Simulation summary

As on N's site next to a vacancy of Ga in wurtzite GaN (P63mc) (charge -2, spin 1/2, about Cs symmetry, nucleus: Ga with 3 N at 1.95 to 1.97 Å and 1 As at 2.36 Å, 2.36 Å from the atom with the most spin, mean of 2 alike) was studied in HSE (remark: the isotropic part lacks core polarization), where its gallium-69 hyperfine parameter along the principal axis of weakest coupling equals 70.2 MHz, its middle principal value of A(⁶⁹Ga) by magnitude equals 71.0 MHz and its ⁶⁹Ga A-tensor eigenvalue of largest magnitude equals 107 MHz.